{"formula": "theta-aluminium oxide", "case": "vacancy-C pair (Va_O–C_O), in the lowest form on its migration path", "xc": "r2SCAN meta-GGA", "remark": "depends on the cell's size; not checked against measurements", "relaxation volume (charge 0) [Å³]": 3.0}